Computed values

At the r²SCAN+rVV10 level, trigonal Ba3GeBr2 (#164) shows a D_calc of 5.31 g/cc and a cohesive energy per atom of 3.86 eV atom⁻¹.
At the r2SCAN meta-GGA level, monoclinic HfBiOF5 (#11) shows a D_calc of 7.46 g/cc and a cohesive energy per atom of 5.20 eV atom⁻¹.
According to r2SCAN meta-GGA, orthorhombic CdK2O2 (#60) has a D_calc of 3.88 g/cc, an E_compound − E_competing phases of -22 meV/atom and a cohesive energy per atom of 2.99 eV atom⁻¹.
According to r2SCAN meta-GGA, cubic Cu5Ti (#216) has a D_calc of 8.10 g/cc, an E_compound − E_competing phases of 61 meV/atom, a cohesive energy per atom of 4.04 eV atom⁻¹ and a DOS at EF of 0.84 per eV per atom.
According to r2SCAN meta-GGA, monoclinic Ti2SeS2 (#12) has a D_calc of 4.27 g/cc, a cohesive energy per atom of 5.08 eV atom⁻¹ and a DOS at EF of 0.489 per eV per atom.
According to r²SCAN+rVV10, tetragonal Mg5CaSb4 (#119) has a D_calc of 3.77 g/cc, an E_compound − E_competing phases of 130 meV/atom and a cohesive energy per atom of 2.80 eV atom⁻¹.
According to r²SCAN+rVV10, orthorhombic Sn2Ga5As7I2 (#44) has a D_calc of 5.30 g/cc, an E_compound − E_competing phases of 45 meV/atom and a cohesive energy per atom of 3.24 eV atom⁻¹.
At the r²SCAN+rVV10 level, tetragonal AuCsBrCl2 (#139) shows a D_calc of 5.20 g/cc, an E_compound − E_competing phases of 15 meV/atom and a cohesive energy per atom of 2.95 eV atom⁻¹.
According to r2SCAN meta-GGA, monoclinic NiLi2O3 (#12) has a D_calc of 4.24 g/cc, an E_compound − E_competing phases of -81 meV/atom and a cohesive energy per atom of 4.39 eV atom⁻¹.
According to r2SCAN meta-GGA, orthorhombic platinum digermanide (PtGe2) (#58) has a D_calc of 10.62 g/cc, an E_compound − E_competing phases of 17 meV/atom, a cohesive energy per atom of 4.79 eV atom⁻¹ and a DOS at EF of 0.34 per eV per atom.
At the r2SCAN meta-GGA level, Sr2BiTaO6 (C2/m) shows a D_calc of 7.43 g/cc, an E_compound − E_competing phases of 46 meV/atom and a cohesive energy per atom of 5.84 eV atom⁻¹.
At the r²SCAN+rVV10 level, tetragonal TlKCl4 (#88) shows a D_calc of 3.62 g/cc, an E_compound − E_competing phases of -4 meV/atom and a cohesive energy per atom of 2.84 eV atom⁻¹.
At the r²SCAN+U level, monoclinic Mn2NaO4 (#10) shows a D_calc of 3.82 g/cc.
At the r2SCAN meta-GGA level, LiPdCuSb (F-43m) shows a D_calc of 8.04 g/cc, an E_compound − E_competing phases of 71 meV/atom, a cohesive energy per atom of 3.42 eV atom⁻¹ and a DOS at EF of 0.28 per eV per atom.
As measured, Tl2SiF6 (Fm-3m) has a density of 5.72 g/cm³. At the r²SCAN+rVV10 level, Tl2SiF6 (Fm-3m) shows a D_calc of 6.32 g/cc, an E_compound − E_competing phases of 8 meV/atom and a cohesive energy per atom of 4.54 eV atom⁻¹.
According to r2SCAN meta-GGA, tetragonal Nb3Hf4H (#119) has a D_calc of 11.26 g/cc, a cohesive energy per atom of 5.91 eV atom⁻¹ and a DOS at EF of 1.258 per eV per atom.
At the r²SCAN+rVV10 level, orthorhombic CdNO3Cl (#62) shows a D_calc of 3.70 g/cc and a cohesive energy per atom of 3.43 eV atom⁻¹.
According to DFT (PBEsol), tetragonal Hf2La3N6 (#139) has a D_calc of 8.28 g/cc and a DOS at EF of 0.41 per eV per atom.
Experiment gives LiBF4 (orthorhombic) a density of 1.967 g/cm³. According to r2SCAN meta-GGA, tetragonal lithium fluoroborate (LiBF4) (#82) has a D_calc of 1.75 g/cc, an E_compound − E_competing phases of 14 meV/atom and a cohesive energy per atom of 5.04 eV atom⁻¹.
According to r²SCAN+rVV10, rhombohedral Au3AsSe3 (#161) has a D_calc of 9.19 g/cc, an E_compound − E_competing phases of 41 meV/atom and a cohesive energy per atom of 3.27 eV atom⁻¹.
According to r²SCAN+rVV10, cubic TlMgAs (#216) has a D_calc of 6.85 g/cc, an E_compound − E_competing phases of 292 meV/atom and a cohesive energy per atom of 2.56 eV atom⁻¹.
According to r²SCAN+rVV10, BeAlF5 (Cc) has a D_calc of 2.96 g/cc, an E_compound − E_competing phases of 11 meV/atom and a cohesive energy per atom of 5.46 eV atom⁻¹.
At the r²SCAN+rVV10 level, tetragonal CuHo2Sb4 (#137) shows a D_calc of 8.48 g/cc, an E_compound − E_competing phases of 2 meV/atom and a DOS at EF of 0.32 per eV per atom.
According to r2SCAN meta-GGA, hexagonal AlNiTb (#189) has a D_calc of 7.51 g/cc, an E_compound − E_competing phases of 6 meV/atom and a DOS at EF of 0.75 per eV per atom.